Computed values

hybrid DFT (HSE06) run on Br2 Cr1 F2 [Cmmm] finished: computed band gap = 1.0 eV
hybrid DFT (HSE06) run on Ni1 Rb1 S4 U1 [P2_1/m] finished: computed band gap = 0.2 eV
hybrid DFT (HSE06) run on Mg1 S8 Zr4 [C2/m] finished: computed band gap = 0.0 eV
hybrid DFT (HSE06) run on PtAsS [Pca21] finished: computed band gap = 0.0 eV
hybrid DFT (HSE06) run on Ba2 O6 Pa1 Tl3 [C2/m] finished: computed band gap = 2.9 eV
hybrid DFT (HSE06) run on Cd1 Cl3 K1 [Pnma] finished: computed band gap = 5.1 eV
hybrid DFT (HSE06) run on Nb1 O2 [Pbca] finished: computed band gap = 0.3 eV; vs measured: Nb1 O2 (I41/a): band gap = 0.88 eV
hybrid DFT (HSE06) run on Fe2 Ni1 O12 P3 [R-3c] finished: computed band gap = 0.0 eV
hybrid DFT (HSE06) run on K3SbBr2F6 [C2/m] finished: computed band gap = 3.7 eV
hybrid DFT (HSE06) run on CaPbZn2F8 [I-4] finished: computed band gap = 6.5 eV
DFT (r2SCAN) run on Y3Mg3IrCuZn [P-6] finished: computed band gap = 0.0 eV
hybrid DFT (HSE06) run on La4Ti5Te3O24 [P1] finished: computed band gap = 3.3 eV
hybrid DFT (HSE06) run on Ba4 Cl10 K1 [C2/m] finished: computed band gap = 1.9 eV
DFT (r2SCAN) run on F5 Li1 Si1 [C2/c] finished: computed band gap = 8.6 eV
hybrid DFT (HSE06) run on C15 ThOs2 finished: computed band gap = 0.0 eV
r²SCAN+U+rVV10 run on Fe2O(SO4)2·7H2O [P-1] finished: computed band gap = 2.8 eV
hybrid DFT (HSE06) run on La3 P4 Y1 [Cmmm] finished: computed band gap = 0.0 eV
r²SCAN+rVV10 run on Cl13 Rb2 [P-1] finished: computed band gap = 0.0 eV
hybrid DFT (HSE06) run on Mn2AsTe2 [R-3m] finished: computed band gap = 0.0 eV
hybrid DFT (HSE06) run on As4 Cu2 Ni2 Sr3 [P-3m1] finished: computed band gap = 0.0 eV
hybrid DFT (HSE06) run on Cl6 Li2 Na1 Rh1 [R3] finished: computed band gap = 3.5 eV
hybrid DFT (HSE06) run on As1 Br1 Ca4 Te2 [P2/m] finished: computed band gap = 1.6 eV
hybrid DFT (HSE06) run on In1 Te2 Y1 [R-3m] finished: computed band gap = 0.2 eV
GW (G₀W₀@r²SCAN) run on Bi1 O6 Sb1 Sr1 [P-31c] finished: computed band gap = 3.9 eV
DFT (r2SCAN) run on Cr1 La2 N3 [Immm] finished: computed band gap = 0.0 eV
hybrid DFT (HSE06) run on alpha-Hg2MoO4 [C2/c] finished: computed band gap = 2.5 eV
hybrid DFT (HSE06) run on Ni1 O6 Pb2 Pd1 [R3] finished: computed band gap = 1.2 eV
hybrid DFT (HSE06) run on C13H16N2O3Pd [P-1] finished: computed band gap = 4.1 eV
DFT (r2SCAN) run on O1 S2 Sr3 [P-3m1] finished: computed band gap = 2.9 eV
DFT (r2SCAN) run on Sc6SnAs2Se3 [C2/m] finished: computed band gap = 0.0 eV
hybrid DFT (HSE06) run on Ba1 Si1 Sr1 [Pnma] finished: computed band gap = 0.9 eV
hybrid DFT (HSE06) run on La4SbP3 [Pmmm] finished: computed band gap = 0.0 eV